First-principles data

m-HfO2 (-111) slab in vacuum (P21/c, 6 cation layers), bare, doped with 1 Al for Hf and 1 F for O per 44 Å² cell, dopants in the second cation layer by PBEsol on r²SCAN+rVV10 geometries (remark: the same calculation in r2SCAN+rVV10 missed its lab check) -> dopant segregation energy referenced to the central layers of the film (negative values favour segregation) -0.261 eV per Al